With DFT-LDA, we obtain for InGa3P2Sb2 (space group C2, No. 5) a calculated widest DOS gap near the Fermi level EF of 0.296 eV and a calculated HOMO-LUMO gap of 0.296 eV.
Calculations on a lutetium substitutional on yttrium in YCo2Ga2 (space group I4/mmm, No. 139) (on 1 of 5 sublattice sites) with DFT (PBEsol) yield a density of states within about 0.4 eV of the Fermi energy of 0.734 states/eV per atom.
With DFT (r2SCAN), we obtain for a zinc substitutional on aluminum in TaIrAl2 (space group P4/mmm, No. 123) (on 1 of 16 sublattice sites) a length of lattice vector a of 2.921 angstrom, a cell length c of 7.009 angstrom, a mean dopant–neighbour distance over the 13 closest atoms of 2.813 angstrom and a volume change per atom of -0.093 %.
Calculations on Sn4Cd3HgS8 (space group P-3m1) with DFT (PBEsol) yield a density of states within about 0.4 eV of the Fermi energy of 0.273 states/eV per atom.